Simulation summary

When a ScSi2Sn2Sr(010) slab [Amm2, orthorhombic] (6.4 Å thin film) is calculated with PBEsol, the surface energy is 0.75 J m-2.

We ran PBEsol on HfTiSi2Ge2 [P2] and found that its formation energy per atom is -0.56 eV/atom.

When a sheet of Pb2SeSO6 is calculated with PBE (remark: doubtful: the cell and its end members may not have kept one structure), the mixing enthalpy ΔH_mix with respect to PbSeO3 and PbSO3 in the same 2D structure is 1.755 meV atom⁻¹.

When a (100)-oriented slab of AlMnY (~10 Å thick, indexed on the ordered crystal's axes, outermost Al replaced by Ga) is calculated with PBE, the mean density of states in a window of roughly ±0.2 eV centred on EF is 1.002 states/eV per atom, the spin polarisation in the vicinity of the Fermi level is -18.43 % and the maximum atom-resolved spin moment is 2.873 μB.